According to rev-vdW-DF2, MoF4 on B-precovered Mo(110) (23.2 B/nm²) (1.12 nm² cell) (remark: an adsorbed state may be short-lived; a ligand has nearly left the adsorbed molecule) has a shortest bond from adsorbate Mo to surface B of 2.37 Å, a shortest bond from adsorbate Mo to surface Mo of 3.23 Å, a shortest bond from adsorbate F to surface B of 1.40 Å and a longest Mo-F bond length within the adsorbate of 2.52 Å.